First-principles data

| compound | symmetry | case | functional | result |
|---|---|---|---|---|
| BaCaAg2Sb2 | P-3m1 | 121Sb Mössbauer spectrum | r²SCAN+rVV10 | Sb Mössbauer isomer shift with respect to InSb 1.51 mm/s; quadrupole coupling eQV_zz at the Sb site 5.22 mm/s; main component Vzz of the EFG tensor at Sb -11.9 ×10²¹ V/m²; electric field gradient asymmetry η at the antimony nucleus 0.00 |
| monoclinic SbO2H5Cl6 | C2/c, no. 15 | 121Sb Mössbauer effect | r²SCAN+rVV10 | Sb Mössbauer isomer shift with respect to InSb 4.70 mm/s; quadrupole coupling eQV_zz at the Sb site 1.92 mm/s; main component Vzz of the EFG tensor at Sb -4.39 ×10²¹ V/m²; electric field gradient asymmetry η at the antimony nucleus 0.33 |
| wurtzite-derived Mg2SbN3 | Cmc21 | 121Sb Mössbauer spectrum | DFT-r2SCAN | Sb Mössbauer isomer shift with respect to InSb 4.60 mm/s; quadrupole coupling eQV_zz at the Sb site 7.04 mm/s; main component Vzz of the EFG tensor at Sb -16.1 ×10²¹ V/m²; electric field gradient asymmetry η at the antimony nucleus 0.75 |
| monoclinic KSb(SO4)2 | P2_1/c, no. 14 | 121Sb Mössbauer effect | DFT-r2SCAN | Sb Mössbauer isomer shift with respect to InSb -6.84 mm/s; quadrupole coupling eQV_zz at the Sb site 12.95 mm/s; main component Vzz of the EFG tensor at Sb -29.5 ×10²¹ V/m²; electric field gradient asymmetry η at the antimony nucleus 0.08 |
| tetragonal SrAg2BiSb | P4/nmm, no. 129 | 121Sb Mössbauer effect | r²SCAN+rVV10 | Sb Mössbauer isomer shift with respect to InSb 1.40 mm/s; quadrupole coupling eQV_zz at the Sb site -2.32 mm/s; main component Vzz of the EFG tensor at Sb 5.29 ×10²¹ V/m²; electric field gradient asymmetry η at the antimony nucleus 0.00 |
| cubic Sr2InSbO6 | Fm-3m, no. 225 | 121Sb Mössbauer effect | DFT-r2SCAN | Sb Mössbauer isomer shift with respect to InSb 8.90 mm/s; quadrupole coupling eQV_zz at the Sb site 0.00 mm/s |
| monoclinic Sc6SnSb2Se3 | C2/m, no. 12 | 121Sb Mössbauer effect | DFT-r2SCAN | Sb Mössbauer isomer shift with respect to InSb 1.48 mm/s; quadrupole coupling eQV_zz at the Sb site 0.24 mm/s; main component Vzz of the EFG tensor at Sb -0.54 ×10²¹ V/m²; electric field gradient asymmetry η at the antimony nucleus 0.66 |
| Ba6SbPo2I3 | C2/m | 121Sb Mössbauer spectrum | r²SCAN+rVV10 | Sb Mössbauer isomer shift with respect to InSb 1.13 mm/s; quadrupole coupling eQV_zz at the Sb site -1.35 mm/s; main component Vzz of the EFG tensor at Sb 3.09 ×10²¹ V/m²; electric field gradient asymmetry η at the antimony nucleus 0.07 |
| monoclinic CsZnSbSe3 | P2_1/m, no. 11 | 121Sb Mössbauer effect | r²SCAN+rVV10 | Sb Mössbauer isomer shift with respect to InSb -7.56 mm/s; quadrupole coupling eQV_zz at the Sb site 4.61 mm/s; main component Vzz of the EFG tensor at Sb -10.5 ×10²¹ V/m²; electric field gradient asymmetry η at the antimony nucleus 0.09 |
| Pd9InSb2 | P4/mmm | 121Sb Mössbauer spectrum | DFT-r2SCAN | Sb Mössbauer isomer shift with respect to InSb 0.53 mm/s; quadrupole coupling eQV_zz at the Sb site -0.64 mm/s; main component Vzz of the EFG tensor at Sb 1.45 ×10²¹ V/m²; electric field gradient asymmetry η at the antimony nucleus 0.00 |
| Cs3SbSe4 | Pnma | 121Sb Mössbauer spectrum | r²SCAN+rVV10 | Sb Mössbauer isomer shift with respect to InSb 1.85 mm/s; quadrupole coupling eQV_zz at the Sb site 1.12 mm/s; main component Vzz of the EFG tensor at Sb 2.57 ×10²¹ V/m²; electric field gradient asymmetry η at the antimony nucleus 0.98 |
| Ba2AcSbO6 | R-3 | 121Sb Mössbauer spectrum | DFT-r2SCAN | Sb Mössbauer isomer shift with respect to InSb 7.96 mm/s; quadrupole coupling eQV_zz at the Sb site -0.04 mm/s; main component Vzz of the EFG tensor at Sb 0.087 ×10²¹ V/m²; electric field gradient asymmetry η at the antimony nucleus 0.00 |
| hexagonal BaRh6SiSb3 | P-6m2, no. 187 | 121Sb Mössbauer effect | DFT-r2SCAN | Sb Mössbauer isomer shift with respect to InSb 1.25 mm/s; quadrupole coupling eQV_zz at the Sb site -5.21 mm/s; main component Vzz of the EFG tensor at Sb 11.9 ×10²¹ V/m²; electric field gradient asymmetry η at the antimony nucleus 0.47 |
| trigonal Sn4SbTe7 | P-3m1, no. 164 | 121Sb Mössbauer effect | r²SCAN+rVV10 | Sb Mössbauer isomer shift with respect to InSb -6.08 mm/s; quadrupole coupling eQV_zz at the Sb site -1.16 mm/s; main component Vzz of the EFG tensor at Sb 2.64 ×10²¹ V/m²; electric field gradient asymmetry η at the antimony nucleus 0.00 |
| Bi2SbAs | R3m | 121Sb Mössbauer spectrum | r²SCAN+rVV10 | Sb Mössbauer isomer shift with respect to InSb -2.08 mm/s; quadrupole coupling eQV_zz at the Sb site 1.42 mm/s; main component Vzz of the EFG tensor at Sb -3.25 ×10²¹ V/m²; electric field gradient asymmetry η at the antimony nucleus 0.00 |
| rhombohedral Sb2Po2Se | R-3m, no. 166 | 121Sb Mössbauer effect | r²SCAN+rVV10 | Sb Mössbauer isomer shift with respect to InSb -6.16 mm/s; quadrupole coupling eQV_zz at the Sb site 0.12 mm/s; main component Vzz of the EFG tensor at Sb -0.28 ×10²¹ V/m²; electric field gradient asymmetry η at the antimony nucleus 0.00 |